crystal	system	method	minimum Ar–Pb interatomic distance in charge state 0 [Å]
clausthalite (lead monoselenide)	Ar at an interstitial site	hybrid DFT (HSE06)	3.01